First-principles data

| compound | space group | theory | unscreened intraband plasma energy [eV] | minimum Drude plasma frequency over polarization directions [eV] | lowest plasmon energy ħω_pl [eV] | negative of the ratio of the real to the imaginary part of the permittivity at 633 nm | solar absorptance at zero transmittance [%] | T_lum (film thickness 10 nm) [%] |
|---|---|---|---|---|---|---|---|---|
| Rh12LaB6 | R-3m | r2SCAN | 3.20 | 3.05 | 10.64 | 0.08 | 38 | 19 |